DFT results

With Boltzmann transport with scattering in proportion to the density of states (r²SCAN's bands fitted to HSE06's, with spin-orbit coupling), we obtain for Sn3Ge (space group I-42d) (temperature: 300, bands: hse06, doping: 20) a Seebeck coefficient α with DOS-proportional scattering at an n-type carrier density of 10²⁰ cm⁻³ and 300 K of -32 μV K⁻¹ and a Seebeck coefficient at 300 K and a hole concentration of 10²⁰ cm⁻³ (scattering rate proportional to the DOS) of 25 μV K⁻¹.